DFT results

At the DFT-r2SCAN level, the Va_O⁰ defect in CaV2O6 [C2/m] (site 4i at 0.09 0 0.73, O-rich) (remark: may be in an excited spin state) shows an unrelaxed defect formation energy of 4.56 eV. According to r2SCAN+rVV10, a neutral Ba vacancy in Ba2US6 [P42/nmc] (Ba-rich) has an unrelaxed defect formation energy of 5.81 eV and a ΔM_tot of -2 μ_B. According to DFT-r2SCAN, the v_Cr⁰ defect in Co2CrGa Heusler alloy (Cr-rich) (remark: ends as Co on Cr's site beside a vacancy of Co) has an unrelaxed defect formation energy of 2.63 eV and a ΔM_tot of 3.7 μ_B. At the DFT-r2SCAN level, the v_Ga⁰ defect in CuPt-ordered Ga0.5Al0.5As (Ga-rich) shows an unrelaxed defect formation energy of 4.25 eV. According to DFT-r2SCAN, the v_Y⁰ defect in Y6Zn23P [Fm-3m] (Y-rich) has an unrelaxed defect formation energy of 3.72 eV. At the DFT-r2SCAN level, the v_S⁰ defect in InPS4 [I-4] (S-rich) shows an unrelaxed defect formation energy of 2.12 eV and a ΔM_tot of 0.0 μ_B. According to DFT-r2SCAN, a neutral Ta vacancy in Ta6S [C2/c] (site 8f at 0.06 0.34 0.59, Ta-rich) has an unrelaxed defect formation energy of 3.30 eV and a ΔM_tot of 0.0 μ_B. At the DFT-r2SCAN level, the v_Ga⁰ defect in ErIrGa [Pnma] (Ga-rich) shows an unrelaxed defect formation energy of 2.66 eV and a change in net magnetisation with 4f moments omitted of 0.0 μ_B. According to DFT-r2SCAN, the v_O⁰ defect in LN-type ZnSnO3 (O-rich) has an unrelaxed defect formation energy of 4.65 eV and a ΔM_tot of 0.0 μ_B. According to DFT-r2SCAN, the v_Ca⁰ defect in CaIn2 [P63/mmc] (Ca-rich) has an unrelaxed defect formation energy of 1.96 eV. At the DFT-r2SCAN level, the v_Y⁰ defect in Y2Ru2O7 [Fd-3m] (Y-rich) shows an unrelaxed defect formation energy of 11.72 eV and a ΔM_tot of 1 μ_B. According to DFT-r2SCAN, the v_Pr⁰ defect in PrAg2Ge2 [I4/mmm] (Pr-rich) has an unrelaxed defect formation energy of 4.17 eV and a change in net magnetisation with 4f moments omitted of 0.0 μ_B.